Si₂CGe(112̄0) in P3m1, No. 156, d_slab = 3.4 Å by DFT (PBEsol) => valence band maximum below the vacuum level 4.9 eV
Ti₂Pt₂AlP in R3m, No. 160, substitutional gold on the platinum site (Au_Pt) (next to 1 Al, 3 P and 4 Ti), 1 in every 8 substituted by r2SCAN meta-GGA => substitution energy E_sub 2.5 eV
ilmenite-type MnNiO₃ in R3̄, No. 148, neutral nickel vacancy (V_Ni), 40 atoms per supercell by RPBE => total spin moment m_s of the cell 8 μB, highest spin moment of any atom 2.536 μB
TlPF₆ (thallium hexafluorophosphate) in R3̄m, No. 166, at a (0001) biaxial strain of -1%, indices referred to the ordered structure's axes by HSE06@PBE => calculated largest gap near E_F 7.106 eV, calculated HOMO-LUMO gap 7.106 eV
Cs2FCl in R-3m, neutral F vacancy, under -1.2% of biaxial strain in the (0001) plane (on the ordered crystal's own axes), 28-atom cell, from the pure elements by r²SCAN+D4 (remark: doubtful: it includes the strain energy of another functional's geometry) => formation enthalpy 6.6 eV
Ru₂NiSi₆ in Immm, No. 71 by SevenNet-l3i5 (machine-learned potential) (remark: doubtful: it relaxed to a cell whose proportions differ from the given one's by over 8%) => heat of formation -0.4 eV atom⁻¹
TiAs (titanium arsenide) in P6₃/mmc, No. 194, neutral titanium vacancy (V_Ti), 32 atoms per supercell by DFT (PBEsol) => average outward relaxation of the first-neighbor shell around the defect -0.103 Å, maximum host-atom displacement Δr_max 0.150 Å
CsBiF₆ (cesium hexafluorobismuthate) in R3̄, No. 148, (112̄0) face, d_slab = 8.0 Å by HSE06@PBE => valence band maximum below the vacuum level 11.5 eV